Calculated properties

Zn2SnSiN4 [Pc, #7] (elements: metals) was studied in DFT (r2SCAN), where its energy of the cheapest swap of two unlike atoms equals 0.90 eV.